We ran r2SCAN+rVV10 on a substrate-free ZrO2 film with a thickness of 6 cation layers, cut parallel to the (010) plane of the polar Pca21 crystal (top and bottom surfaces each with 2 adsorbed HCl per 27 Å² cell, polar direction c) (remark: the same calculation in HSE06 missed its lab check; sensitive to the arrangement of H; the k-mesh can miss a band edge) and found that its ionisation energy (from the bulk band edge, mean of both faces) is 8.73 eV.
When an N atom (in C6H20HfN3O3Sn; bonded to 2 C, Sn and Hf) of the adsorbed product of the step Sn-O-H* + Hf(NMe2)4 → Sn-O-Hf(NMe2)3* + HNMe2 (earlier: SnCl4 binds at O-H and loses Cl as HCl, then H2O replaces the grafted group's Cl with OH, releasing HCl (three times)) on α-cristobalite SiO2(101) with 4.9 single silanols per nm² (coverage 0.61 per nm²) is calculated with r2SCAN on r2SCAN+rVV10 geometries (remark: the product may have lower forms), the Bader charge of N (ground state) is -1.29 e, the Bader charge of N (with the core hole, counting its charge) is -1.21 e and the adsorbate's gain of Bader electrons with the core hole (which overstates the charge transfer) is 0.11.
When the gas-phase dissociative electron attachment e⁻ + Zr(CH2SiMe3)Cl3 → ZrCl3 + CH2SiMe3⁻ is calculated with PBE0-D3(BJ)//ωB97X-D3(BJ) (remark: not checked against measurements), the thermochemical threshold energy at 0 K is 2.41 eV.
When the aqueous conversion of [MnCl2(H2O)4] (octahedral, sextet) to [MnCl2(H2O)2] (tetrahedral, sextet) (reaction balanced with liquid water) is calculated with PBE0-D3(BJ)/SMD//B3LYP-D4 with no outer waters (remark: not checked against measurements), the standard Gibbs energy change at 25 °C is -3.9 kJ/mol.
When Al on Ti's site in TiTaN2 in I41/amd (an ordered alloy) is calculated with DFT-r2SCAN, the Bader charge of Al is 2.54 e, the magnetic moment of Al is 0.0 μB, the relaxation volume is -1.1 Å³ and the shortest Al-N distance is 2.02 Å.
When SrNi2Ge2 in I4/mmm (geometry optimized at the r²SCAN level) is calculated with DFT-HSE06, the ballistic conductance per area (across the (001) plane) is 0.539 ×10¹⁵ S/m², the ballistic conductance per area (across the (100) plane) is 0.770 ×10¹⁵ S/m², the ballistic conductance per area (across the (110) plane) is 0.731 ×10¹⁵ S/m², the ballistic conductance per area (across the (101) plane) is 0.772 ×10¹⁵ S/m² and the ballistic conductance per area (across the (111) plane) is 0.734 ×10¹⁵ S/m².
When the Ga–Zn complex (Ga_Si–Zn_Si) in diamond cubic elemental silicon in Fd-3m (charge 0, spin 1/2, about Cs symmetry, nucleus: Ga with 3 Si at 2.36 to 2.38 Å, part of the defect, 4.12 Å from the atom with the most spin) is calculated with DD-PBE0 on HSE06 geometries (remark: probably depends on the cell's size; the isotropic part lacks core polarization), the isotropic ⁶⁹Ga hyperfine coupling a is -13.8 MHz and the axial ⁶⁹Ga hyperfine coupling b (A∥ = a + 2b) is 6.64 MHz.
We ran DFT-PBEsol on rock-salt Al0.83Sc0.17N doped with 12.5 at.% In (cation basis) (fully relaxed Al34Sc8In6N48 supercell, one special quasi-random structure) (remark: the same calculation in r2SCAN+rVV10 missed its lab check) and found that its energy relative to the wurtzite phase is 222.8 meV per formula unit.